Computed values

With SCAN+rVV10, we obtain for trigonal TaSi₃CGe₃ [P3m1] a formation energy of 0.2 eV atom⁻¹. Calculations on rhombohedral Sc₂TeSe [R3m] (ordering with R3m symmetry, 55% of pairs unlike) with SevenNet-l3i5 (machine-learned potential) yield a formation energy of -1.4 eV atom⁻¹. With SevenNet-l3i5 (machine-learned potential), we obtain for tetragonal Fe₄CoNi₁₅ [P4/mmm] a formation energy of -0.1 eV atom⁻¹. With DFT-r2SCAN, we obtain for orthorhombic SrSnZnSb₂ [Cmc2₁] a formation energy of -0.5 eV atom⁻¹.